Calculated properties

Crystal	Symmetry	System	Theory	Computed E_g [eV]
WPdAu3	Cm	-	PBEsol+DMFT	0.00
ordered InSe0.5S0.5	P2/m	-	DFT-PBEsol	0.48
BiRhBr6	C2	isolated sheet, 3 layers	HISS	3.02
Ti2RuB2	P4/mbm	(100) surface, 11.6 Å film	DFT-PBEsol	0.00